Computed values

β-Ga2O3(100) contacted by YC2 was studied in r2SCAN with HSE06 band edges (remark: this method failed its lab check), where its barrier height Φ_Bn equals -0.02 eV and its barrier height Φ_Bp equals 4.21 eV.